Computed values

formula & case & method & remark & 298 K reaction enthalpy [kJ mol⁻¹] \\
\hline
the gas-phase reaction HfCl4 + Si(OH)(OSiH3)3 → Hf(OH)Cl3 + SiCl(OSiH3)3 & second reactant: a molecular model of a lone silanol; surface modeled: silica & r2SCAN-D4//ωB97X-D3(BJ) & not checked against measurements & 26.1 \\